Crystal; Case; Functional; Remark; Core-level Rh 3d5/2 binding energy (from the Fermi level, calibrated to one measured line) [eV]; Core-level Rh 3d5/2 binding-energy shift (relative to the substrate's own line) [eV]
bare Rh(111) surface; "surface Rh atom (bonded to 9 Rh, and to O of the adsorbate; 0.1 Å above the adsorbate-free surface's top heavy atom; one of 3 alike) beside intact adsorbed Si(OEt)4, coverage 1.01 per nm²"; PBEsol ΔSCF on r2SCAN+rVV10 geometries; its lab check passed, but had no case like this; 306.88; -0.33